amorphous In-Ga oxide (In:Ga = 1:2), In atom (bonded to 6 O; 2.46 Å from the defect) (the lower in shift of 2 such) at interstitial H (charge +1; as a hydroxyl; nearest metals In at 2.5 Å, In at 2.5 Å, In at 2.7 Å, Ga at 2.7 Å and Ga at 2.7 Å) | r²SCAN (remark: not checked against measurements; a learned potential made the glass; without the cell's charged background, about 0.2 eV higher per unit of positive charge; with the core hole its sign may differ) | initial-state In 1s binding-energy shift (relative to its element's mean in the defect-free film) 0.10 eV | initial-state In 1s binding-energy shift (relative to the same atom without the defect) 0.12 eV
amorphous indium zinc oxide with an atomic In:Zn ratio of 5:1, In atom (bonded to 6 O; 3.91 Å from the defect) at an O vacancy with one H 3.4 Å away (charge -1; as H on metal; the missing O was bonded to 3 In and 1 Zn; the metals nearest to the vacant site are In at 1.7 Å, In at 2.0 Å, In at 2.4 Å, In at 2.5 Å and Zn at 3.7 Å) | r²SCAN (remark: not checked against measurements; a learned potential made the glass; the structure isn't a minimum in HSE06; it may ionize in a larger cell; metals trap two of the electrons, and in HSE06 such forms are almost never as stable as charge +1; without the cell's charged background, about 0.2 eV higher per unit of positive charge; with the core hole its sign may differ) | initial-state In 1s binding-energy shift (relative to its element's mean in the defect-free film) -0.24 eV | initial-state In 1s binding-energy shift (relative to the same atom without the defect) -0.01 eV
amorphous InGaZnO_x (In/Ga/Zn molar ratio 3/1/2), In atom (bonded to 6 O; 3.58 Å from the defect) at interstitial H (charge +1; as a hydroxyl; nearest metals Ga at 2.3 Å, In at 2.7 Å, In at 2.7 Å, In at 2.9 Å and In at 2.9 Å) | r²SCAN (remark: not checked against measurements; a learned potential made the glass; includes a lasting rearrangement of the glass; without the cell's charged background, about 0.2 eV higher per unit of positive charge; with the core hole its sign may differ) | initial-state In 1s binding-energy shift (relative to its element's mean in the defect-free film) 0.03 eV | initial-state In 1s binding-energy shift (relative to the same atom without the defect) -0.08 eV
amorphous indium zinc oxide with an atomic In:Zn ratio of 2:1, In atom (with a share of the trapped electrons; neighbours O at 2.20, 2.23, 2.25 and 2.28 Å; nearest metal Zn at 2.56 Å; 2.7 Å from the defect) at interstitial H (charge -1; as a hydroxyl; nearest metals Zn at 2.5 Å, Zn at 2.7 Å, In at 2.7 Å, In at 3.0 Å and In at 3.0 Å) | r²SCAN (remark: not checked against measurements; a learned potential made the glass; the structure isn't a minimum in HSE06; it may ionize in a larger cell; metals trap two of the electrons, and in HSE06 such forms are almost never as stable as charge +1; includes a lasting rearrangement of the glass; without the cell's charged background, about 0.2 eV higher per unit of positive charge; with the core hole its sign may differ) | initial-state In 1s binding-energy shift (relative to its element's mean in the defect-free film) 0.14 eV | initial-state In 1s binding-energy shift (relative to the same atom without the defect) -0.17 eV
amorphous In-Ga oxide (In:Ga = 2:1), In atom (bonded to 5 O; 3.61 Å from the defect) at an O vacancy (charge +2; the missing O was bonded to 2 In and 1 Ga; nearest metals Ga at 2.0 Å, In at 2.0 Å, In at 2.5 Å, In at 3.4 Å and In at 3.4 Å) | r²SCAN (remark: not checked against measurements; a learned potential made the glass; without the cell's charged background, about 0.2 eV higher per unit of positive charge; with the core hole its sign may differ) | initial-state In 1s binding-energy shift (relative to its element's mean in the defect-free film) 0.03 eV | initial-state In 1s binding-energy shift (relative to the same atom without the defect) 0.02 eV
amorphous InGaZnO_x (In/Ga/Zn molar ratio 10/1/1), In atom (bonded to 6 O; 3.78 Å from the defect) at an O vacancy (charge 0; the missing O was bonded to 3 In; nearest metals In at 2.1 Å, In at 2.2 Å, In at 2.8 Å, In at 3.6 Å and In at 3.6 Å) | r²SCAN (remark: not checked against measurements; a learned potential made the glass; it may ionize in a larger cell; includes a lasting rearrangement of the glass; with the core hole its sign may differ) | initial-state In 1s binding-energy shift (relative to its element's mean in the defect-free film) -0.28 eV | initial-state In 1s binding-energy shift (relative to the same atom without the defect) -0.40 eV
amorphous InGaZnO_x (In/Ga/Zn molar ratio 3/1/1), In atom (bonded to 5 O; to 6 O without the defect; 3.34 Å from the defect) at interstitial H (charge +1; as a hydroxyl; nearest metals In at 2.6 Å, In at 2.6 Å, In at 2.6 Å, Ga at 2.7 Å and In at 2.8 Å) | r²SCAN (remark: not checked against measurements; a learned potential made the glass; includes a lasting rearrangement of the glass; without the cell's charged background, about 0.2 eV higher per unit of positive charge; with the core hole its sign may differ) | initial-state In 1s binding-energy shift (relative to its element's mean in the defect-free film) 0.13 eV | initial-state In 1s binding-energy shift (relative to the same atom without the defect) -0.21 eV